clean AlN(112̄0) surface, neutral Zn atom on Al's site, periodic cell with a 1.07 nm² cross section; r²SCAN+rVV10; mean length of the Zn atom's bonds to the host (in the top atomic layer): 1.94 Å; mean length of the Zn atom's bonds to the host (in the second atomic layer): 2.00 Å; mean length of the Zn atom's bonds to the host (in the third atomic layer): 2.02 Å; mean length of the Zn atom's bonds to the host (in the fourth atomic layer): 2.01 Å; mean length of the Zn atom's bonds to the host (in the fifth atomic layer): 2.01 Å
ligand-transfer intermediate in the gas-phase reaction TaH(CH₃O)₄ + BH₃ → TaH₂(CH₃O)₃ + BH₂OCH₃, singlet state, old and new bonds both present; ωB97X-D3(BJ); separation of the boron and oxygen atoms between which the reaction forms a bond: 1.53 angstrom; Mayer bond order of the new B–O bond made by the reaction: 0.64
cubic diamond (carbon), complex of substitutional B and an interstitial H atom, total magnetic moment 1 μB for q = -1 and 0 μB for q = -2; DFT-r2SCAN (remark: the pair isn't bound at some charges; one charge would lose its carrier to a band); ΔQ in the one-dimensional configuration coordinate diagram (-1/-2): 0.29 amu^½ Å; ΔR_max between charge states -1 and -2: 0.07 angstrom
wurtzite GaN (P63mc), Au on Ga's site, charge -1, spin 1/2, about C3v symmetry, nucleus: Au with 4 N at 2.15 to 2.22 Å, part of the defect and with the most spin; r²SCAN on HSE06 geometries; spin density integrated over the atom's Voronoi cell: 0.392 electrons
a-InGaO (In:Ga = 1:1), O atom (bonded to 1 In and 2 Ga; 3.26 Å from the defect) at an O vacancy (charge 0; the missing O was bonded to 3 In and 1 Ga; nearest metals In at 1.7 Å, In at 2.0 Å, In at 2.4 Å, Ga at 2.4 Å and Ga at 3.4 Å); DFT-r2SCAN (remark: such values missed their lab check; a learned potential made the glass); ¹⁷O NMR quadrupolar coupling parameter C_Q: 3.60 MHz; asymmetry parameter of the nuclear quadrupole interaction: 0.85
gas-phase protolysis PtH2(MeCp)(CH3) + H2 → PtH3(MeCp) + CH4; PW6B95-D3(BJ)//ωB97X-D3(BJ) (remark: the same calculation in ωB97M-V missed its lab check on transition metals' reaction enthalpies); molar reaction enthalpy Δ_rH at T = 298 K: -80.1 kJ mol⁻¹
V_O near the interface of amorphous Al₂O₃ deposited on monolayer MoS₂, interface 2, depth 4.8 Å into a-Al₂O₃, 3 aluminum neighbors; HSE06+D3(BJ) (remark: one site in one model); net spin magnetic moment in charge state 0: 0.00 μ_B; shortest Al–Al internuclear distance across the vacancy with defect charge q = 0: 2.73 angstrom
TiTaN2 (I41/amd), Sn migration by the vacancy mechanism, an ordered alloy, on N's site, paired with a vacancy of N; PBEsol on r²SCAN geometries (remark: the same calculation in r2SCAN missed its lab check; diffusion in real samples may be far faster); activation energy of diffusion with equilibrium vacancies, referenced to N₂: 3.95 eV
RuCl(CO)₂* → Ru(CO)₂* + Cl* on Al/Ru-terminated RuAl(110); harmonic transition-state theory on RPBE//rev-vdW-DF2; log10(k_1/s⁻¹), forward step, T = 200 °C: 7.3; log10(k_1/s⁻¹), forward step, T = 300 °C: 8.1; log10(k_1/s⁻¹), forward step, T = 400 °C: 8.8; log10 k_b (s⁻¹ per site, unit coverages) at 300 °C: 9.3
cobalt metal (P6₃/mmc, #194), C interstitial migration, ferromagnetic phase; r²SCAN on rescaled RPBE geometries (remark: the same calculation in RPBE missed its lab check on diffusivities; this functional tends to overestimate metals' moments); 3D migration energy barrier E_m without zero-point correction: 1.84 eV; E_m for 3D diffusion (incl. RPBE ZPE): 1.81 eV
gaseous CoH(PF3)4, 10 Pa in 100 Pa of N2; unimolecular rate theory on PBE0-D3(BJ) (remark: the same calculation in ωB97M-V missed its lab check on main-group rates); log10 of the upper limit to the total single-step unimolecular decomposition rate in s⁻¹ at 200 °C: -1.5; log10 of the upper limit to the total single-step unimolecular decomposition rate in s⁻¹ at 300 °C: 2.3
bare TiN(100), ordered monolayer of the sulfonic acid C8H18O3S (R-SO3H → RSO3* + ½ H2, R = octyl), 3.74 molecules per nm², 1 per cell; optB88-vdW on rev-vdW-DF2 geometries (remark: not checked against measurements; noisy by about 0.05 eV); surface work function prior to functionalisation: 3.20 eV